Simulation summary

Mg2TaNb3N6 (C2/m)
functional: r2SCAN
plasma frequency: 1.83 eV
r.m.s. Fermi speed: 3.75 ×10⁵ m/s
interconnect figure of merit ρλ: 60.7 ×10⁻¹⁶ Ω m²
minimum unscreened plasma frequency: 1.40 eV
maximum plasma frequency: 2.48 eV
ρ × λ (best axis): 37.1 ×10⁻¹⁶ Ω m²

Zr2CuAg (Pmma)
functional: r2SCAN
plasma frequency: 4.51 eV
r.m.s. Fermi speed: 5.06 ×10⁵ m/s
interconnect figure of merit ρλ: 12.9 ×10⁻¹⁶ Ω m²
minimum unscreened plasma frequency: 4.19 eV
maximum plasma frequency: 4.69 eV
ρ × λ (best axis): 11.9 ×10⁻¹⁶ Ω m²

Hf4ZrN6 (Cmcm)
functional: r2SCAN
plasma frequency: 3.49 eV
r.m.s. Fermi speed: 4.93 ×10⁵ m/s
interconnect figure of merit ρλ: 21.4 ×10⁻¹⁶ Ω m²
minimum unscreened plasma frequency: 2.48 eV
maximum plasma frequency: 4.59 eV
ρ × λ (best axis): 13.4 ×10⁻¹⁶ Ω m²

Ca3Au4Sn2 (C2/m)
functional: r2SCAN
plasma frequency: 4.07 eV
r.m.s. Fermi speed: 6.27 ×10⁵ m/s
interconnect figure of merit ρλ: 19.8 ×10⁻¹⁶ Ω m²
minimum unscreened plasma frequency: 2.84 eV
maximum plasma frequency: 5.17 eV
ρ × λ (best axis): 12.0 ×10⁻¹⁶ Ω m²